Computed values

reaction Ru(PhEt)* + O* → Ru* + cyclo[C(CH2CH3)CH(O)CHCHCHCH]* on Ru(10-15), PhEt: ethylbenzene by r²SCAN+rVV10//rev-vdW-DF2 (remark: this method puts whole depositions too far uphill) → energy of reaction with all species adsorbed separately 1.79 eV
surface dissociation step CH3CH* + * → CH2CH* + H* on Co/Si-terminated CoSi(100) by optB88-vdW//rev-vdW-DF2 (remark: not checked against measurements) → energy of reaction with all species adsorbed separately -0.12 eV
methylated amorphous SiO2 with 2.8 Si-CH3/nm² and 1.4 OH/nm² (model of SiOCH), reaction benzaldehyde → C7H6O(CH3)* (in which the surface's Si-C bond parts, with what it took from the surface in brackets), A = 1.45 nm² per cell by optB88-vdW//r²SCAN+rVV10 (remark: not checked against measurements; one patch of a glass that a learned potential made; the slab may have a lower form) → reaction energy before product desorption, relative to the separated reactants -1.64 eV
NH3* → NH2* + H* on Mo(110) by rev-vdW-DF2 (remark: not checked against measurements) → energy of reaction with all species adsorbed separately -0.83 eV
Rh(CH3)(CO)2 + H → Rh(CO)2 + CH4 reaction with all species adsorbed on Rh(111) by RPBE//rev-vdW-DF2 (remark: this method puts whole depositions too far uphill) → energy of reaction with all species adsorbed separately -0.35 eV
*HCl → *Cl + *H on TiSi2(021) (C49 phase, Si-terminated, a < c < b) by r²SCAN+rVV10//rev-vdW-DF2 (remark: not checked against measurements) → energy of reaction with all species adsorbed separately -1.87 eV
hydroxylated monoclinic HfO2(-111) with 2.3×10¹⁴ terminal and 2.3×10¹⁴ bridging OH/cm², etch step *Hf + *OH + HCl(g) → *Hf-Cl + H2O(g) (HCl turning OH into H2O), surface area of 1.31 nm² per cell by ωB97M-V//r²SCAN+rVV10 (remark: not checked against measurements; other bonds change too) → reaction energy from the separated reactants to the separated products 1.74 eV, ΔE from separated reactants to adsorbed products, prior to desorption -1.41 eV
step TiHI3* + H* → TiI3* + H2* on the Al-terminated γ-TiAl(110) surface by r²SCAN+rVV10//rev-vdW-DF2 (remark: this method puts whole depositions too far uphill; the slab's lower magnetic state isn't used) → energy of reaction with all species adsorbed separately 1.15 eV
SiH* + * → H* + Si* on W(110), with * a surface site by r²SCAN+rVV10//rev-vdW-DF2 (remark: not checked against measurements) → energy of reaction with all species adsorbed separately -0.41 eV
breakdown of CH2CH already adsorbed on copper (111) into CH2* and CH* by rev-vdW-DF2 (remark: not checked against measurements) → energy of reaction with all species adsorbed separately 1.44 eV
reaction Al(iPr-amd)I2* → Al(iPr-amd)I* + I* on Al/Co-terminated CoAl(110), iPr-amd: N,N'-diisopropylacetamidinate by optB88-vdW//rev-vdW-DF2 (remark: this method puts whole depositions too far uphill; an adsorbate has partly split; a bond is so stretched that an adsorbate may be little more than its pieces) → energy of reaction with all species adsorbed separately -0.31 eV
the reaction HI* + O* → OH* + I* on Si-terminated MnP-type RhSi(011) (axes b < a < c) by r²SCAN+rVV10//rev-vdW-DF2 (remark: not checked against measurements) → energy of reaction with all species adsorbed separately -2.52 eV
hydrogen transfer from adsorbed CHOH to the Si-terminated (10-11) surface of hexagonal MoSi2 to form adsorbed COH by RPBE//rev-vdW-DF2 (remark: not checked against measurements) → energy of reaction with all species adsorbed separately 0.31 eV
the reaction CH3CH* → CH2CH* + H* on Si-terminated PtSi(011) (axes b < a < c) by RPBE//rev-vdW-DF2 (remark: not checked against measurements) → energy of reaction with all species adsorbed separately -0.67 eV
reaction SiF2I* → SiFI* + F* on Si-terminated ZrSi2(021) (axes c < a < b) by optB88-vdW//rev-vdW-DF2 (remark: not checked against measurements) → energy of reaction with all species adsorbed separately -0.11 eV
otherwise H-terminated Si(001)-(2×1) with nonrebonded SB steps, reaction PH2* + H* → PH* + H2(g) (elimination from an adsorbed fragment; the group's H leaves with the other site's H, and its P atom bonds to that site) at two neighbouring atoms of a step's edge (Si-PH2 and Si-H), A = 4.73 nm² per surface cell by r²SCAN+rVV10 (remark: not checked against measurements) → ΔE_rxn (separated products) 1.20 eV, reaction energy to the adsorbed products, before desorption 1.15 eV, desorption energy of the gas-phase product 0.06 eV
otherwise uncovered Si(001)-2×1 surface, one Sb atom buried just below the reacting site, reaction H* + H* → H2(g) (recombinative desorption) at neighbouring atoms of two dimers in one row (Si-H and Si-H), A = 2.36 nm² per surface cell by r²SCAN+rVV10 (remark: not checked against measurements) → ΔE_rxn (separated products) 2.06 eV, reaction energy to the adsorbed products, before desorption 2.01 eV, desorption energy of the gas-phase product 0.05 eV
Me-amd loss from adsorbed Al(Me-amd)Cl2, giving AlCl2* + Me-amd*, on Al/Rh-terminated RhAl(110), Me-amd: N,N'-dimethylacetamidinate by optB88-vdW//rev-vdW-DF2 (remark: this method puts whole depositions too far uphill) → energy of reaction with all species adsorbed separately 0.25 eV
dissociation of adsorbed CH2CH into adsorbed CH2C and an adsorbed H atom on Si-terminated IrSi(011) (axes b < a < c) by rev-vdW-DF2 (remark: not checked against measurements) → energy of reaction with all species adsorbed separately 0.42 eV
Mo(NH2)Cl2* → Mo(NH)Cl2* + H* on the Mo/N-terminated β-Mo2N(001) surface by r²SCAN+rVV10//rev-vdW-DF2 (remark: this method puts whole depositions too far uphill) → energy of reaction with all species adsorbed separately 0.08 eV
H-covered diamond(111), reaction H* + H* → H2(g) (recombinative desorption) at two neighbouring top atoms (C-H and C-H), 0.88 nm² cell by rev-vdW-DF2//r²SCAN+rVV10 (remark: not checked against measurements) → reaction energy to the separated products 4.25 eV
H-covered Si0.5Ge0.5(001)-2×1, reaction H* + H* → H2(g) (recombinative desorption) at neighbouring atoms of two dimers in one row (Si-H and Si-H), A = 2.46 nm² per surface cell by HSE06-D3(BJ)//r²SCAN+rVV10 (remark: not checked against measurements; one random arrangement of the alloy) → ΔE_rxn (separated products) 2.36 eV, reaction energy to the adsorbed products, before desorption 2.29 eV, desorption energy of the gas-phase product 0.07 eV
surface reaction Al(C2H5)(CH3)_ads → Al(C2H5)_ads + CH3_ads on Al3Ti(110), Al termination by optB88-vdW//rev-vdW-DF2 (remark: this method puts whole depositions too far uphill) → energy of reaction with all species adsorbed separately 0.08 eV